Calculated properties

| compound | space group | system | method | ionization energy [eV] |
|---|---|---|---|---|
| (110) Cu₂Al₂SeS₃ surface | C2 | Cu termination above S, from the bulk band edges | DFT (r2SCAN) | 5.39 |
| BeBr2 | Ibam | (010) surface, ending in Br over Be, from the bulk band edges | r²SCAN+rVV10 | 7.32 |
| (111) Pb₃SnTe₄ surface | P4/mmm | PbTe termination above PbTe and SnTe, from the bulk band edges | r²SCAN+rVV10 | 4.23 |
| (110) AgInW₂O₈ surface | P2/c | O termination above O, WO, In and O, from the bulk band edges | hybrid DFT (HSE06) | 8.01 |
| (201) Ca₂HfS₄ surface | Cmmm | S termination above Ca₂HfS₂, from the bulk band edges | DFT (r2SCAN) | 5.47 |
| (100) double perovskite Ba₂CoMoO₆ surface | - | CoMoO₄ termination above O, from the bulk band edges | r²SCAN+U | 6.30 |
| (010) Ba₈In₈O₁₉ surface | Cm | 3 Ba termination above 4 O, from the bulk band edges | DFT (r2SCAN) | 2.57 |
| (100) BaNiF₄ surface | Cmc2₁ | a half layer of BaNiF₄ termination above BaNiF₄, from the bulk band edges | r²SCAN+U | 6.11 |